r2SCAN meta-GGA run on cubic Li3Mn4Ni4Ge4 (P-43m) finished: largest atomic moment = 3.66 μB, magnetisation = 0.93 T, size of the spin polarisation at Fermi level = 43 %, lead of parallel spins over the best other order = 180 meV per magnetic atom
r2SCAN meta-GGA run on tetragonal EuZnPF (P4/nmm) finished: largest atomic moment = 6.70 μB, magnetisation = 0.00 T, lead of parallel spins over the best other order = -3 meV per magnetic atom
r2SCAN+U run on KMnCl3 (Pnma) finished: largest atomic moment = 4.49 μB, magnetisation = 0.00 T, lead of parallel spins over the best other order = -31 meV per magnetic atom; vs experiment: ordered moment = 3.78 μB (β, for Mn, spiral magnetic structure)
r2SCAN+U run on triclinic MnCrI4 (P-1) finished: largest atomic moment = 4.62 μB, magnetisation = 0.00 T, lead of parallel spins over the best other order = -1 meV per magnetic atom
r2SCAN meta-GGA run on tetragonal YbPt5P (P4/mmm) finished: largest atomic moment = 0.65 μB, magnetisation = 0.07 T, size of the spin polarisation at Fermi level = 78 %, lead of parallel spins over the best other order = 2.1 meV per magnetic atom
r2SCAN meta-GGA run on orthorhombic Fe2NiIrPt (Imm2) finished: largest atomic moment = 3.38 μB, magnetisation = 1.51 T, size of the spin polarisation at Fermi level = 38 %, lead of parallel spins over the best other order = 12.9 meV per magnetic atom
r2SCAN meta-GGA run on orthorhombic UReCN (Pnma) finished: largest atomic moment = 1.37 μB, magnetisation = 0.43 T, size of the spin polarisation at Fermi level = 62 %, lead of parallel spins over the best other order = 17 meV per magnetic atom
r2SCAN meta-GGA run on monoclinic KFeS2 (C2/c) finished: largest atomic moment = 3.24 μB, magnetisation = 0.00 T, lead of parallel spins over the best other order = -563 meV per magnetic atom; vs experiment: ordered moment = 2.43 μB (for Fe, moment 13 deg from chain axis)
r2SCAN meta-GGA run on tetragonal CsMn2N2 (I4/mmm) finished: largest atomic moment = 3.11 μB, magnetisation = 0.00 T, size of the spin polarisation at Fermi level = 0.0 %, lead of parallel spins over the best other order = -311.7 meV per magnetic atom
r2SCAN+rVV10 run on monoclinic Au2ReCl6 (P2/c) finished: largest atomic moment = 1.61 μB, magnetisation = 0.00 T, lead of parallel spins over the best other order = -7 meV per magnetic atom
r2SCAN meta-GGA run on orthorhombic Mn4FeRh (Cmmm) (remark: the magnetic order is undecided) finished: largest atomic moment = 3.76 μB, magnetisation = 0.00 T, size of the spin polarisation at Fermi level = 0.0 %, lead of parallel spins over the best other order = -272 meV per magnetic atom
r2SCAN meta-GGA run on GdPd (Cmcm) finished: largest atomic moment = 7.13 μB, magnetisation = 1.89 T, size of the spin polarisation at Fermi level = 2 %, lead of parallel spins over the best other order = 3 meV per magnetic atom; vs experiment: saturation magnetisation = 2.02 T (CrB type, polycrystal, 3.95 K, vibrating sample magnetometer)
r2SCAN+U run on trigonal RbMnReCl7 (P3m1) finished: largest atomic moment = 4.24 μB, magnetisation = 0.00 T, lead of parallel spins over the best other order = -32 meV per magnetic atom
r2SCAN meta-GGA run on triclinic PdCrF6 (P-1) finished: largest atomic moment = 2.18 μB, magnetisation = 0.00 T, lead of parallel spins over the best other order = -21 meV per magnetic atom
r2SCAN meta-GGA run on tetragonal SrYCuCoO5 (P4mm) finished: largest atomic moment = 2.57 μB, magnetisation = 0.00 T, lead of parallel spins over the best other order = -191 meV per magnetic atom
r2SCAN meta-GGA run on tetragonal Co2NbO6 (P42/mnm) finished: largest atomic moment = 0.33 μB, magnetisation = 0.13 T, size of the spin polarisation at Fermi level = 100 %, lead of parallel spins over the best other order = 24 meV per magnetic atom